{"formula": "double perovskite TiNiLa2O6", "xc": "HSE", "unit-cell parameter a [Å]": 5.527, "b-axis length [Å]": 5.585, "unit-cell parameter c [Å]": 9.582, "mass per unit volume [g/cm^3]": 6.601, "average nearest-neighbor distance ⟨d_NN⟩ [Å]": 2.051, "β (conventional cell) [degrees]": 125.2}
{"formula": "alpha-MoB2", "case": "Al_{Mo}, 1 in 8", "xc": "r²SCAN", "unit-cell parameter a [Å]": 3.011, "unit-cell parameter c [Å]": 3.317, "avg. dopant–NN distance (12 neighbors) [Å]": 2.380, "ΔV/V (per-atom volumes) [%]": -0.613}